| formula | system | functional | remark | log10 of the equilibrium fractional coverage of the molecular (non-dissociated) precursor state at 250 °C, ignoring its reactions |
|---|---|---|---|---|
| methylated amorphous SiO2 with 2.8 Si-CH3/nm² and 1.4 OH/nm² (model of SiOCH) | (ethylcyclopentadienyl)(pyrrolyl)ruthenium adsorbed on a full inhibitor layer of (dimethylamino)trimethylsilane (bound by SiMe3(NMe2) + H* → SiC3H9* + C2H7N; 0.7 per nm²), 1.45 nm² surface unit cell, gas-phase pressure of 10 Pa | transition-state theory on ωB97M-V//r2SCAN+rVV10 | not checked against measurements; one patch of a glass that a learned potential made; the slab may have a lower form; with estimated vibrations | -7.4 |